DFT results

PET-MAD-S 1.6 (machine-learned potential) gives MgHg3Se2Te2 (Cmm2) a G_Hill of 13.54 GPa, a VRH-averaged elastic modulus E of 36.67 GPa, a Poisson's ratio (Voigt–Reuss–Hill average) of 0.354, a polycrystalline longitudinal sound velocity of 2.975 km s⁻¹, a transverse elastic wave velocity in the polycrystal of 1.415 km s⁻¹ and a Θ_D (elastic) of 149.4 K.
PET-OMat-S (machine-learned potential) predicts that Al2Pt3Cu2 (R3m) has a G_Hill of 54.95 GPa, a VRH-averaged elastic modulus E of 148.3 GPa, a stiffness matrix element C11 of 234.0 GPa, a stiffness matrix element C12 of 129.1 GPa, a stiffness matrix element C13 of 114.4 GPa and a stiffness matrix element C33 of 293.6 GPa.
MACE-MPA-0 (machine-learned potential) gives Ti4ZrFe5 (P4/mmm) a G_Hill of 77.77 GPa, a VRH-averaged elastic modulus E of 202.8 GPa, a stiffness matrix element C11 of 319.8 GPa, a stiffness matrix element C12 of 83.35 GPa, a stiffness matrix element C13 of 112.2 GPa and a stiffness matrix element C33 of 294.3 GPa.
DFT (PBEsol) gives Sr3Cu2Zn2Sb4 (P-3m1) a G_Hill of 14.44 GPa, a VRH-averaged elastic modulus E of 39.60 GPa, a stiffness matrix element C11 of 112.5 GPa, a stiffness matrix element C12 of 36.17 GPa, a stiffness matrix element C13 of 27.68 GPa and a stiffness matrix element C33 of 68.63 GPa.
SevenNet-l3i5 (machine-learned potential) predicts that NaLi2WF6 (R-3) has a G_Hill of 14.05 GPa, a VRH-averaged elastic modulus E of 37.74 GPa, a stiffness matrix element C11 of 57.58 GPa, a stiffness matrix element C12 of 19.80 GPa, a stiffness matrix element C13 of 34.24 GPa and a stiffness matrix element C33 of 85.10 GPa.
PET-OMAD-S (machine-learned potential) gives La3RuPb (Pm-3m) (constrained to the La3RuSn lattice) a G_Hill of 15.74 GPa, a VRH-averaged elastic modulus E of 42.99 GPa, a stiffness matrix element C11 of 87.61 GPa, a stiffness matrix element C12 of 36.10 GPa, a stiffness matrix element C44 of 11.19 GPa and a Poisson's ratio (Voigt–Reuss–Hill average) of 0.365.
SevenNet-0 (machine-learned potential) gives HfFe6Ir (P4/mmm) (remark: doubtful: it relaxed to a cell whose proportions differ from the given one's by over 8%) a G_Hill of 28.54 GPa, a VRH-averaged elastic modulus E of 81.71 GPa, a stiffness matrix element C11 of 239.0 GPa, a stiffness matrix element C12 of 155.8 GPa, a stiffness matrix element C13 of 199.8 GPa and a stiffness matrix element C33 of 216.0 GPa.
MACE-MPA-0 (machine-learned potential) predicts that Sc2CoGa (P4/mmm) has a G_Hill of 47.03 GPa, a VRH-averaged elastic modulus E of 119.7 GPa, a stiffness matrix element C11 of 140.2 GPa, a stiffness matrix element C12 of 60.29 GPa, a stiffness matrix element C13 of 67.61 GPa and a stiffness matrix element C33 of 118.8 GPa.
MACE-MPA-0+D3(BJ) (machine-learned potential) predicts that In3Se2S (P3m1) has a G_Hill of 15.73 GPa, a VRH-averaged elastic modulus E of 39.77 GPa, a stiffness matrix element C11 of 70.28 GPa, a stiffness matrix element C12 of 25.98 GPa, a stiffness matrix element C13 of 8.77 GPa and a stiffness matrix element C33 of 40.88 GPa.
MACE-MPA-0+D3(BJ) (machine-learned potential) gives Ga6NP3As2 (Pm) a G_Hill of 39.43 GPa, a VRH-averaged elastic modulus E of 102.2 GPa, a Poisson's ratio (Voigt–Reuss–Hill average) of 0.296, a H_V (empirical estimate) of 5.955 GPa, a polycrystalline longitudinal sound velocity of 5.303 km s⁻¹ and a transverse elastic wave velocity in the polycrystal of 2.857 km s⁻¹.
MACE-MPA-0 (machine-learned potential) predicts that RbPrCdSe3 (Cmcm) has a G_Hill of 11.27 GPa, a VRH-averaged elastic modulus E of 28.32 GPa, a Poisson's ratio (Voigt–Reuss–Hill average) of 0.257, a polycrystalline longitudinal sound velocity of 2.651 km s⁻¹, a transverse elastic wave velocity in the polycrystal of 1.517 km s⁻¹ and a Θ_D (elastic) of 157.2 K.
SevenNet-0 (machine-learned potential) gives Mo3Pt5 (Pbam) a G_Hill of 59.36 GPa, a VRH-averaged elastic modulus E of 165.0 GPa, a total energy with respect to the P4/mmm structure of 53.69 meV per atom, a Poisson's ratio (Voigt–Reuss–Hill average) of 0.390, a polycrystalline longitudinal sound velocity of 4.420 km s⁻¹ and a transverse elastic wave velocity in the polycrystal of 1.878 km s⁻¹.